First-principles data

Formula & Symmetry & System & Theory & Remark & Result \\
\hline
wurtzite AlN & P6_3mc, No. 186 & Au_Al center, charge 0, spin 1, about C1 symmetry, nucleus: Al with 4 N at 1.87 to 1.89 Å, 3.22 Å from the atom with the most spin & r2SCAN on HSE06 geometries & the isotropic part lacks core polarization & ²⁷Al Fermi contact coupling A_iso -7.31 MHz; ²⁷Al anisotropic hyperfine constant b (A∥ = a + 2b) 0.29 MHz \\
monoclinic ZrO2 & P21/c & Sr on Zr's site next to interstitial F, in its lowest form at each charge & r²SCAN & not checked against measurements & trace of the relaxation volume tensor for q = -3, E_F at the VBM 19.3 Å³; relaxation volume for q = -3, E_F at the CBM 18.9 Å³; ∂E^f/∂ε_biax, (001) plane, tensile ε > 0, q = -3, E_F = VBM -252 meV/%; rate of change of formation energy with axial tensile strain, stress applied along [100] only, charge -3, electron chemical potential at the valence band maximum -159 meV/% \\